Computed values

| formula | symmetry | system | theory | density of states within about 0.2 eV of the Fermi energy [states/eV per atom] |
|---|---|---|---|---|
| Nb2W8Mo | C2/m | (001) surface, 13.7 Å film | PBEsol | 0.747 |